{"formula": "cubic Eu2ScSbO6", "sg": "No. 225", "xc": "DFT (r2SCAN)", "nearest neighbours (Sb–O) [Å]": 1.97, "nearest neighbours (Sc–O) [Å]": 2.06, "nearest neighbours (Eu–O) [Å]": 2.85}
{"formula": "monoclinic IOCl", "sg": "No. 14", "xc": "r2SCAN+SOC", "r2SCAN gap with the coupling [eV]": 1.52}
{"formula": "triclinic C8H6O2N2S4", "sg": "No. 2", "xc": "r2SCAN+rVV10 shifted to the HSE06 gap", "refractive index at long wavelengths": 2.27, "electronic permittivity": 5.15, "refractive index at 589 nm": 2.69, "birefringence at long wavelengths": 1.317, "birefringence at 589 nm": 2.260, "onset of direct absorption at 1 per μm [eV]": 1.86}
{"formula": "rhombohedral CuInCr4S8", "sg": "No. 160", "xc": "hybrid DFT (HSE06)", "calculated band gap [eV]": 0.08}
{"formula": "tetragonal LaAg6Al2", "sg": "No. 123", "xc": "DFT (r2SCAN)", "reflectance (450 nm) [%]": 65, "reflectance (550 nm) [%]": 67, "reflectance (633 nm) [%]": 69, "reflectance (650 nm) [%]": 69}
{"formula": "trigonal AcGeIrO6", "sg": "No. 163", "xc": "hybrid DFT (HSE06)", "calculated least direct gap [eV]": 1.72}
{"formula": "monoclinic Nb2Fe3Pt4", "sg": "No. 12", "xc": "DFT (r2SCAN)", "site moments (Nb) [μB]": -0.42}
{"formula": "tetragonal Ba2HfSe2S2", "sg": "No. 139", "xc": "r2SCAN+SOC", "valence split off energy [eV]": 0.40, "valence spin splitting [meV]": 0.00, "valence spin splitting coefficient α [eV Å]": 0.00, "conduction spin splitting [meV]": 0.00, "conduction spin splitting coefficient α [eV Å]": 0.00}
{"formula": "monoclinic Zn2GaAsO6", "sg": "No. 15", "xc": "DFT (r2SCAN)", "elastic constant (C11) [GPa]": 246, "elastic constant (C12) [GPa]": 111, "elastic constant (C13) [GPa]": 112, "elastic constant (C22) [GPa]": 323, "elastic constant (C23) [GPa]": 136, "elastic constant (C33) [GPa]": 317}
{"formula": "triclinic C24H18BrCo2KO8", "sg": "No. 2", "xc": "r2SCAN+rVV10", "elastic constant (C44) [GPa]": 14.1, "elastic constant (C55) [GPa]": 11.4, "elastic constant (C66) [GPa]": 8.5, "elastic constant (C14) [GPa]": 3.5, "elastic constant (C15) [GPa]": 1.3, "elastic constant (C16) [GPa]": 0.9}
{"formula": "monoclinic Cs2Li2PuO4", "sg": "No. 12", "xc": "r2SCAN shifted to the HSE06 gap", "onset of direct absorption at 1 per μm [eV]": 3.61, "calculated onset above band gap [eV]": 0.15, "onset of direct absorption at 10 per μm [eV]": 4.96, "direct absorption at 589 nm [per μm]": 0.00, "efficiency of an ideal solar cell 0.5 μm thick by direct absorption [%]": 0.5}
{"formula": "TmCd3", "sg": "Cmcm", "xc": "DFT (r2SCAN)", "permittivity at 633 nm (ε1)": -8.1, "permittivity at 633 nm (ε2)": 16}